ωB97X-D3(BJ) gives gaseous RhCp(thf)⁻ (quartet, in loosely held pieces, anion of: (cyclopentadienyl)(tetrahydrofuran)rhodium) (remark: a ground state's spin is unsure) a charge on the Rh atom from Hirshfeld population analysis (HPA) of -0.28 e and a Rh Hirshfeld spin population of 2.52.